Calculated properties

Al2In2N3As [P-4m2] was studied in GGA-PBEsol, where its density of states within about 0.2 eV of the Fermi level equals 0.295 states/eV per atom.
Within GGA-PBEsol, AlInHf2C [P4/mmm] is found to have a density of states within about 0.2 eV of the Fermi level of 0.575 states/eV per atom, a shear modulus (Hill average) of 40.93 GPa, a Young's modulus (Hill average) of 112.2 GPa, an elastic constant C11 of 262.5 GPa, an elastic constant C12 of 107.5 GPa and an elastic constant C13 of 85.99 GPa.
PdAgO2 [Pmmm] was studied in GGA-PBEsol, where its density of states within about 0.2 eV of the Fermi level equals 0.425 states/eV per atom, its mean Fermi velocity equals 3.322 10⁵ m/s, its shear modulus (Hill average) equals 21.66 GPa, its Young's modulus (Hill average) equals 61.79 GPa, its Poisson's ratio (Hill average) equals 0.426 and its longitudinal speed of sound in a polycrystal equals 4.696 km/s.
Ag4Ni4Ge [I4/mmm] was studied in PBEsol+SOC, where its density of states within about 0.2 eV of the Fermi level equals 0.951 states/eV per atom, its largest spin moment on one atom equals 0.187 μB and its largest orbital moment on one atom, in size equals 0.021 μB.
Al3ZnNi4 [P4/mmm] was studied in GGA-PBEsol, where its density of states within about 0.2 eV of the Fermi level equals 0.476 states/eV per atom, its shear modulus (Hill average) equals 69.35 GPa, its Young's modulus (Hill average) equals 183.4 GPa, its elastic constant C11 equals 210.0 GPa, its elastic constant C12 equals 154.4 GPa and its elastic constant C13 equals 153.3 GPa.
Within WC, hcp magnesium [P63/mmc] is found to have a density of states within about 0.2 eV of the Fermi level of 0.407 states/eV per atom, a mean Fermi velocity of 9.189 10⁵ m/s, a Drude plasma energy (mean over directions) of 7.782 eV, a Drude plasma energy (in the basal plane) of 7.585 eV, a Drude plasma energy (along c) of 8.162 eV and a resistivity times mean free path, ρλ (mean over directions) of 9.482 10⁻¹⁶ Ω m².
WV2 [I4/mmm] (keeping the Ta2W lattice) was studied in r2SCAN meta-GGA, where its density of states within about 0.2 eV of the Fermi level equals 1.481 states/eV per atom and its mean Fermi velocity equals 3.007 10⁵ m/s.
NiNbHf [Ima2] was studied in HSE06 hybrid DFT, where its density of states within about 0.2 eV of the Fermi level equals 0.758 states/eV per atom.
Within DFT-LDA, WVTiSi6 [Fmm2] is found to have a density of states within about 0.2 eV of the Fermi level of 0.304 states/eV per atom.
Ru5NbSi4 [P4/mmm] was studied in DFT-LDA, where its density of states within about 0.2 eV of the Fermi level equals 0.399 states/eV per atom.
Within vdW-DF, Nb5Ta2 [I4/mmm] is found to have a density of states within about 0.2 eV of the Fermi level of 1.561 states/eV per atom.
Within GGA-PBEsol, Ga4Ti2Lu [I4/mmm] (+3.6% [001] uniaxial strain) is found to have a density of states within about 0.2 eV of the Fermi level of 0.841 states/eV per atom, an energy relative to the unstrained cell of 9.442 meV/atom and a uniaxial stress, positive in tension of 4.878 GPa.
Within HSEsol, Ga3NAs2 [P3m1] (+2.4% biaxial strain in the (10-10) plane) is found to have a density of states within about 0.2 eV of the Fermi level of 0.060 states/eV per atom, an energy relative to the unstrained cell of 11.11 meV/atom and a mean in-plane stress, positive in tension of 3.946 GPa.
Within SCAN+rVV10, Ti5Rh4Al [P4/mmm] is found to have a density of states within about 0.2 eV of the Fermi level of 1.051 states/eV per atom.
Within vdW-DF3-opt2, ZnCuSr2 [R3m] (+1.2% [11-20] uniaxial strain) is found to have a density of states within about 0.2 eV of the Fermi level of 0.664 states/eV per atom and a mean Fermi velocity of 5.043 10⁵ m/s.
AuTeH [P-1] was studied in HSE06+D3(BJ), where its density of states within about 0.2 eV of the Fermi level equals 0.090 states/eV per atom.
TaYC2 [R-3m] was studied in DFT-LDA, where its density of states within about 0.2 eV of the Fermi level equals 0.171 states/eV per atom and its mean Fermi velocity equals 5.094 10⁵ m/s.
Within HISS+SOC, TaHf3N [Pm-3m] is found to have a density of states within about 0.2 eV of the Fermi level of 0.320 states/eV per atom.
Within GGA-PBEsol, Zn2SnMgTe4 [C2/m] (keeping the CdSnZn2Te4 lattice) is found to have a density of states within about 0.2 eV of the Fermi level of 0.155 states/eV per atom.
Within r2SCAN meta-GGA, HfVPtS6 [P3m1] (on the lattice of HfNbPtS6) is found to have a density of states within about 0.2 eV of the Fermi level of 0.267 states/eV per atom, a spin polarisation near the Fermi level of 81.17 % and a largest spin moment on one atom of 1.317 μB.
Within HSEsol, WGe [P213] (-4.5% [111] uniaxial strain) is found to have a density of states within about 0.2 eV of the Fermi level of 0.465 states/eV per atom, an energy relative to the unstrained cell of 35.54 meV/atom and a uniaxial stress, positive in tension of -17.14 GPa.
AuV5 [Cmmm] was studied in r2SCAN+SOC, where its density of states within about 0.2 eV of the Fermi level equals 0.874 states/eV per atom.
PdSi2P3 [Imm2] was studied in r2SCAN meta-GGA, where its density of states within about 0.2 eV of the Fermi level equals 0.124 states/eV per atom, its Drude plasma energy (mean over directions) equals 2.123 eV and its resistivity times mean free path, ρλ (mean over directions) equals 57.69 10⁻¹⁶ Ω m².
Within GGA-PBEsol, Sn2AuAg3 [P-3m1] is found to have a density of states within about 0.2 eV of the Fermi level of 0.337 states/eV per atom, a Drude plasma energy (mean over directions) of 6.770 eV, a Drude plasma energy (in the basal plane) of 6.624 eV, a Drude plasma energy (along c) of 7.053 eV, a resistivity times mean free path, ρλ (mean over directions) of 11.40 10⁻¹⁶ Ω m² and a resistivity times mean free path, ρλ (in the basal plane) of 11.78 10⁻¹⁶ Ω m².
InTiSc2O [P4/mmm] was studied in r2SCAN meta-GGA, where its density of states within about 0.2 eV of the Fermi level equals 0.662 states/eV per atom, its spin polarisation near the Fermi level equals 6.03 % and its largest spin moment on one atom equals 0.723 μB.
Within HSE06 hybrid DFT, VTi2Ge6 [C222] is found to have a density of states within about 0.2 eV of the Fermi level of 0.298 states/eV per atom.
Within BLYP, CuScMg2 [I4/mmm] is found to have a density of states within about 0.2 eV of the Fermi level of 0.793 states/eV per atom.
Within r2SCAN meta-GGA, IrPt2Ge [Fmmm] is found to have a density of states within about 0.2 eV of the Fermi level of 0.629 states/eV per atom.
AlRhWNb [P4mm] was studied in WC, where its density of states within about 0.2 eV of the Fermi level equals 0.773 states/eV per atom and its mean Fermi velocity equals 3.115 10⁵ m/s.
Within GGA-PBEsol, Pd5Ti3 [P4/mmm] (+1.6% equibiaxial strain in (110), other strain components zero) is found to have a density of states within about 0.2 eV of the Fermi level of 0.706 states/eV per atom, an energy relative to the unstrained cell of 9.957 meV/atom and a mean in-plane stress, positive in tension of 6.258 GPa.
Within optB86b-vdW, A15 PtCr3 is found to have a density of states within about 0.2 eV of the Fermi level of 1.530 states/eV per atom.
Within mBEEF, Ti3AlC [Pm-3m] (+1.2% biaxial strain in the (001) plane) is found to have a density of states within about 0.2 eV of the Fermi level of 0.592 states/eV per atom, an energy relative to the unstrained cell of 4.255 meV/atom and a mean in-plane stress, positive in tension of 3.975 GPa.